compound & symmetry & system & method & remark & surface energy σ [J/m^2] \\
\hline
Ni4CuAl5 & P4/mmm & (110) surface, 8.2 Å film & HSE06 & doubtful: it includes the strain energy of another functional's geometry & 1.62 \\
In$_{4}$SbSe$_{3}$(100) & I4/mmm & 8.8 Å film & r2SCAN & - & 0.33 \\
Br$_{6}$CsMnY(11$\bar{2}$0) & P312 & 3.5 Å film & PBEsol & - & 0.15 \\
Ge$_{2}$Hf$_{2}$Ni(010) & C2/m & 5.9 Å film & SG4 & doubtful: it includes the strain energy of another functional's geometry & 2.37 \\